Computed values

compound & space group & theory & result \\
\hline
Cu1 Pd1 Se4 & No. 13 & DFT (r2SCAN) & d$_{NN}$(Cu–Se) 2.40 angstrom; nearest-neighbour Se–Se distance 2.44 angstrom; d$_{NN}$(Pd–Se) 2.46 angstrom \\
Hf2 Si1 & No. 194 & DFT (r2SCAN) & d$_{NN}$(Hf–Si) 2.73 angstrom; nearest-neighbour Hf–Hf distance 2.83 angstrom \\
C4 Ta1 Zr4 & No. 87 & DFT (r2SCAN) & d$_{NN}$(Zr–C) 2.21 angstrom; d$_{NN}$(Ta–C) 2.23 angstrom \\
Cu9 In2 La3 & No. 71 & DFT (r2SCAN) & nearest-neighbour Cu–Cu distance 2.54 angstrom; d$_{NN}$(Cu–In) 2.67 angstrom; d$_{NN}$(La–Cu) 3.00 angstrom \\
Al8 Co1 Zr2 & No. 123 & DFT (r2SCAN) & d$_{NN}$(Co–Al) 2.41 angstrom; nearest-neighbour Al–Al distance 2.57 angstrom; d$_{NN}$(Zr–Al) 2.88 angstrom \\
As1 Bi1 Pd2 & No. 14 & DFT (r2SCAN) & d$_{NN}$(Pd–As) 2.52 angstrom; d$_{NN}$(Pd–Bi) 2.84 angstrom \\
Ag1 Fe1 Zr4 & No. 124 & DFT (r2SCAN) & d$_{NN}$(Zr–Fe) 2.67 angstrom; nearest-neighbour Ag–Ag distance 2.83 angstrom \\
ZrGeTeSe3 & Cmc21 & r2SCAN+rVV10 & d$_{NN}$(Ge–Se) 2.46 angstrom; d$_{NN}$(Te–Se) 2.55 angstrom; d$_{NN}$(Zr–Se) 2.76 angstrom \\